Computed values

When sodium at the magnesium position adjacent to sodium at the magnesium position in periclase (magnesia) (charge 0, spin 1, about D2h symmetry, nucleus: Mg with 6 O at 2.07 to 2.20 Å, 4.5 Å from the atom with the most spin, mean of 4 alike) is calculated with DD-PBE0 on HSE06 geometries (remark: HSE06, which gave the structure, may spread the hole too far; the isotropic part lacks core polarization), the isotropic HFCC of magnesium-25 is 0.43 MHz and the anisotropic ²⁵Mg hyperfine coupling constant b (A∥ = a + 2b) is -0.10 MHz.

We ran r2SCAN on HSE06 geometries on gallium at the silicon position adjacent to magnesium at the silicon position in 4H-silicon carbide (4H polytype, charge 0, spin 3/2, on the hexagonal site of Si and the quasi-cubic site of Si, about Cs symmetry, nucleus: Mg with 4 C at 2.08 to 2.17 Å, part of the defect, 2.08 Å from the atom with the most spin) (remark: the isotropic part lacks core polarization) and found that its isotropic HFCC of magnesium-25 is 4.71 MHz and its anisotropic ²⁵Mg hyperfine coupling constant b (A∥ = a + 2b) is 0.50 MHz.

We ran HSE on Mg on Al's site next to Zn on Al's site in alpha-Al2O3 (space group R-3c) (charge +1, spin 3/2, about C1 symmetry, nucleus: Mg with 6 O at 1.93 to 2.33 Å, part of the defect, 2.33 Å from the atom with the most spin) (remark: the isotropic part lacks core polarization) and found that its isotropic HFCC of magnesium-25 is 1.08 MHz and its anisotropic ²⁵Mg hyperfine coupling constant b (A∥ = a + 2b) is -0.24 MHz.

We ran HSE on Be on Ga's site next to Mg on Ga's site in wurtzite GaN (space group P63mc) (charge -1, spin 1/2, about C1 symmetry, nucleus: Mg with 4 N at 2.01 to 2.21 Å, part of the defect, 2.21 Å from the atom with the most spin) (remark: the isotropic part lacks core polarization) and found that its isotropic HFCC of magnesium-25 is 3.46 MHz and its anisotropic ²⁵Mg hyperfine coupling constant b (A∥ = a + 2b) is -2.15 MHz.